[r2SCAN meta-GGA] orthorhombic HfPdGa2 (Pnma, orthorhombic), (100) facet, 9.8 Å film: nearest-neighbor distance averaged over all atoms = 2.583 Å, slab thickness between the outermost nuclei = 8.876 Å, shortest nearest-neighbor distance = 2.438 Å